Computed values

beta-Si3N4 (P63/m), Ge substituting for N (site 2 of 2), 1 in 16; PBE; c: 2.954 Å; average distance from the dopant site to its 3 nearest neighbors: 2.315 Å; ΔV/V (per-atom volumes): 3.373 %
GeCO4 (Cc); PBE (remark: doubtful); c: 4.193 Å; mean interatomic distance between germanium and its 4 nearest neighbouring atoms: 1.810 Å
RbLuOS (R3m), I substituting for S, 1 in 7; PBE (remark: doubtful); c: 22.24 Å; ΔV/V (per-atom volumes): 4.210 %
trigonal S1 Se2 Sn2 Te1 (P3m1), bismuth dopant on a tellurium site, 1 in every 4, with -1% equibiaxial strain parallel to (0001) in the ordered crystal's frame; PBE+D3(BJ) (remark: doubtful); c: 12.14 Å; average distance from the dopant site to its 3 nearest neighbors: 3.221 Å
HgSe (P3221), Zn substituting for Hg, 1 in 12; PBE; c: 9.942 Å; average distance from the dopant site to its 2 nearest neighbors: 2.450 Å; ΔV/V (per-atom volumes): -3.474 %
monoclinic S2 Se1 (C2); PBE+D3(BJ); c: 4.660 Å; mass density: 3.342 g/cm^3; mean nearest-neighbour distance: 2.134 Å; mean interatomic distance between selenium and its 2 nearest neighbouring atoms: 2.269 Å; mean interatomic distance between sulfur and its 2 nearest neighbouring atoms: 2.168 Å
WMoO6 (P4cc), V substituting for Mo, 1 in 4; PBEsol; c: 7.977 Å; average distance from the dopant site to its 5 nearest neighbors: 1.823 Å
Na4PBr (R-3m), Te substituting for Br, 1 in 4; PBEsol (remark: doubtful); c: 24.80 Å